DFT results

According to DFT (r2SCAN), orthorhombic NbCoPd4 (Amm2) has a modulus of rigidity (G) of 83 GPa and an E of 218 GPa.